Computed values

hydroxylated monoclinic HfO2(-111) surface (2.3 terminal OH/nm², 2.3 bridging OH/nm²), O atom (in AlClHO; bonded to H and Al, and to Hf of the surface) of the adsorbed product of the step O-AlMeCl* + H2O → O-AlCl(OH)* + CH4 (earlier: AlMe2Cl monomer binds at O-H and loses Me as CH4), coverage = 0.76/nm2
functional: PBEsol ΔSCF on r2SCAN+rVV10 geometries
remark: its lab check passed, but had no case like this; the product may have lower forms
O 1s binding energy (referenced to the vacuum level of the adsorbate-free surface, calibrated to one measured line): 537.58 eV
O 1s BE shift from the substrate signal: 2.23 eV